First-principles data

According to HSE06, HfSeH2 [R3m, #160] has a theoretical energy band gap of 1.14 eV.

At the rVV10 level, Sn3S2I2 [C2/m, #12] shows a formation energy of -0.70 eV per atom.

At the LDA level, MgSnGe2O6 [R3] (remark: doubtful: it relaxed to a cell whose proportions differ from the given one's by over 8%) shows a volume per atom of 12.6 A^3/atom.

According to optB88-vdW, Hg2Zn4S5Se [R3m, #160] ((0001)-plane biaxial strain: +2%) has a theoretical energy band gap of 0.47 eV.

At the PET-OMAD-S (machine-learned potential) level, ordered PbHg2Se1.5S1.5 [P1, #1] (+3% biaxial strain parallel to (001), zero out-of-plane strain) shows a strain energy Es of 9.072 meV/atom and a ⟨σ∥⟩ (tension positive) of 1.635 GPa.

At the PBEsol level, Ru4RhPt [P-6m2, #187] shows a B0 of 323 GPa.

At the HSE06 level, Li2Ga [Cmcm, #63] (remark: without LO-TO splitting) shows an ω_max(Γ) of 413 cm-1.

According to non-SCC DFTB (tight binding), 15R-SiC ((11-20)-plane biaxial strain: -0.8%) has a strain energy Es of 2.223 meV/atom and a ⟨σ∥⟩ (tension positive) of -4.328 GPa.